First-principles data

ZrPtS3Te (No. 156), (0001) biaxial strain, ε = +1% by r²SCAN+D3(BJ) => strain energy 2.250 meV/atom, mean in-plane normal stress in the tension-positive convention 1.571 GPa
ZnGa2SeSTe2 (No. 1), -3% biaxial strain in (100), no Poisson relaxation by HSE06 hybrid DFT => calculated bandgap 2.26 eV
Cs5AuI4 (No. 139) by r²SCAN+D3(BJ)-ATM => wavenumber of the lowest-lying optical phonon at the Brillouin zone centre (negative if imaginary) 10.45 cm⁻¹, average high-frequency dielectric constant 2.811, n_∞ (orientational average) 1.677, Δn (n_e − n_o) -0.002
Ge2SiC (No. 160) by GGA-PBEsol (remark: doubtful: it relaxed to a cell whose proportions differ from the given one's by over 8%) => average DOS within approximately ±0.4 eV of the Fermi level 0.145 states/eV per atom
Ba4SiGeS4Se4 (Pm), -1.5% uniaxial strain along [010] by r²SCAN+D3(BJ)-ATM => strain energy 1.271 meV/atom, longitudinal stress in uniaxial tension (+) or compression (−) -0.966 GPa
Ge3Si5 (No. 121) by SCAN+rVV10 => cell volume per atom 20.7 Å³/atom
GaAl3AsSb3 (No. 156), +2.4% [0001] uniaxial strain by r2SCAN meta-GGA => strain energy 5.700 meV/atom, longitudinal stress in uniaxial tension (+) or compression (−) 2.719 GPa
MgZn4O5 (No. 166) by r2SCAN meta-GGA => ΔH_f -1.82 eV per atom
InGa2Al2As5 (No. 44) by r2SCAN meta-GGA => electron effective mass 0.08 m_e
ZrTiAs (No. 139), at a pressure of 5 GPa by MACE-MPA-0 (machine-learned potential) (remark: without LO-TO splitting) => top zone-centre optical mode 316 cm⁻¹
PdPt4Ag4 (No. 139) by EAM (force field) => bulk modulus B 204 GPa
Tl3InP2Bi2 (C2) by TASK => average DOS within approximately ±0.4 eV of the Fermi level 0.084 states/eV per atom
SnGe3SSe3 (No. 160) by PET-OMat-S (machine-learned potential) => wavenumber of the lowest-lying optical phonon at the Brillouin zone centre (negative if imaginary) 43.35 cm⁻¹
In2Ga2AlN5 (No. 44) by GGA-PBEsol => v_L (polycrystal) 6.672 km/s, speed of sound (shear waves, polycrystal) 3.640 km/s, elastic-constant Debye temperature T_D 518.4 K
lanthanum oxide bromide (No. 129) by LDA+SOC => wavenumber of the lowest-lying optical phonon at the Brillouin zone centre (negative if imaginary) 99.46 cm⁻¹
Zn2HfSnO6 (No. 14) by r2SCAN meta-GGA => average high-frequency dielectric constant 4.464, n_∞ (orientational average) 2.113